Calculated properties

| crystal | space group | system | functional | remark | result |
|---|---|---|---|---|---|
| Mo3CrN4 | P-6m2 | - | LDA | - | density of states within about 0.2 eV of the Fermi level 0.513 states/eV per atom |
| (001)-oriented MoPt2 surface | Immm | 16.5 Å film | GGA-PBE | - | density of states within about 0.2 eV of the Fermi level 0.767 states/eV per atom |
| HfZrN2 | P-6m2 | - | r²SCAN | - | density of states within about 0.2 eV of the Fermi level 0.260 states/eV per atom |
| LaPt2GeSi | Pmm2 | - | r²SCAN | - | density of states within about 0.2 eV of the Fermi level 0.483 states/eV per atom |
| VPt2 | - | (001)-cut slab, about 13 Å thick | rev-vdW-DF2 | - | density of states within about 0.2 eV of the Fermi level 1.163 states/eV per atom |
| CuAl4 | C2/m | - | GGA-PBE | - | density of states within about 0.2 eV of the Fermi level 0.353 states/eV per atom |
| TiSi | - | (001)-cut slab, about 10 Å thick | GGA-PBEsol | - | density of states within about 0.2 eV of the Fermi level 0.859 states/eV per atom |
| SrCaPBr | - | (110)-cut slab, about 9 Å thick (on the ordered crystal's own axes), with Zn for the outermost Ca | revPBE | - | density of states within about 0.2 eV of the Fermi level 0.516 states/eV per atom |
| CaAl2Si2 | P-3m1 | - | GGA-PBEsol | - | density of states within about 0.2 eV of the Fermi level 0.147 states/eV per atom |
| CaZn2Si2 | Imm2 | - | LDA | - | density of states within about 0.2 eV of the Fermi level 0.252 states/eV per atom |
| (111)-oriented L12-ordered Au3Ag surface | - | 7.0 Å film | AM05 | - | density of states within about 0.2 eV of the Fermi level 0.479 states/eV per atom |
| CrNbC2 | P-6m2 | - | GGA-PBE | - | density of states within about 0.2 eV of the Fermi level 0.581 states/eV per atom; mean Fermi velocity 3.003 10⁵ m/s |
| TiRuSi | Pnma | (001) surface, 7.2 Å film | r²SCAN | - | density of states within about 0.2 eV of the Fermi level 1.005 states/eV per atom |
| (100)-oriented TaNbCTe surface | Imm2 | 9.6 Å film | GGA-PBE | - | density of states within about 0.2 eV of the Fermi level 0.507 states/eV per atom |
| (001)-oriented rock-salt YAs surface | - | 8.7 Å film | GGA-PBEsol | doubtful | density of states within about 0.2 eV of the Fermi level 0.096 states/eV per atom |
| 1T-CrTe2 | P-3m1 | 2D form, 4 layers | rev-vdW-DF2 | - | density of states within about 0.2 eV of the Fermi level 0.555 states/eV per atom; spin polarisation near the Fermi level 50.87 %; largest spin moment on one atom 2.692 μB |
| (11-20)-oriented IrCu surface | P-6m2 | 4.0 Å film | WC | - | density of states within about 0.2 eV of the Fermi level 1.077 states/eV per atom |
| (110)-oriented PtAl4 surface | I4/m | 4.4 Å film | GGA-PBE | - | density of states within about 0.2 eV of the Fermi level 0.568 states/eV per atom |
| (110)-oriented CoCu2 surface | I4/mmm | 3.5 Å film | revPBE | - | density of states within about 0.2 eV of the Fermi level 0.688 states/eV per atom; spin polarisation near the Fermi level -50.27 %; largest spin moment on one atom 1.813 μB |
| NbSSe | R3m | 2D form, 4 layers | GGA-PBE | - | density of states within about 0.2 eV of the Fermi level 0.884 states/eV per atom |
| CdFeBr4 | C2/m | - | rVV10 | - | density of states within about 0.2 eV of the Fermi level 0.562 states/eV per atom; spin polarisation near the Fermi level -100 %; largest spin moment on one atom 3.471 μB |
| MnP-type PdGe | - | - | rev-vdW-DF2 | - | density of states within about 0.2 eV of the Fermi level 0.256 states/eV per atom |
| Ti2RuCu | P4/mmm | (110) surface, 8.6 Å film | rev-vdW-DF2 | - | density of states within about 0.2 eV of the Fermi level 0.963 states/eV per atom |
| (0001)-oriented Cu3Sn surface | P63/mmc | 6.4 Å film | GGA-PBEsol | - | density of states within about 0.2 eV of the Fermi level 0.388 states/eV per atom |